bare (0001) surface of β-Si₃N₄, band of the symmetric C-H stretch of CH2 bonded to C and N (one mode per cell) at the reacting site after the step Hf(NEtMe)4 → Hf(NEtMe)3* + NEtMe*, 1.5 nm² surface cell; rev-vdW-DF2 (remark: such values missed their lab check in r2SCAN+rVV10; the product may have lower forms); harmonic normal-mode frequency: 2817 cm^-1
α-cristobalite SiO₂(101) surface with 4.9 single silanol groups per nm², band of the antisymmetric C-H stretch of CH3 bonded to C (12 modes per cell) at the reacting site after the step O-H* + Mo(NtBu)2(NMe2)2 → O-Mo(NtBu)2(NMe2)* + HNMe2, 1.6 nm² surface cell; r2SCAN+rVV10 (remark: such values missed their lab check in r2SCAN+rVV10; the product may have lower forms); harmonic band position averaged over modes with intensities as weights: 3100 cm^-1; anharmonic wavenumber estimated from a Morse potential: 2972 cm^-1; harmonic band position after H → D exchange: 2296 cm^-1
Si, (B_{Si}–V_{Si}) defect complex, charge 0, Cs symmetry, local vibrational mode: the highest of 2; HSE06 at r2SCAN's lattice; harmonic vibrational frequency (64-site supercell, single k-point): 698 cm^-1
hydroxylated monoclinic HfO2(-111), with 2.3 terminal OH and 2.3 bridging OH per nm², band of the O-H stretch of weakly hydrogen-bonded OH bonded to two Hf (one mode per cell) at the reacting site after the step O-H* + HfI4 → O-HfI3* + HI, 1.3 nm² cell; DFT (PBEsol) (remark: such values missed their lab check in r2SCAN+rVV10; the product may have lower forms); harmonic normal-mode frequency: 3440 cm^-1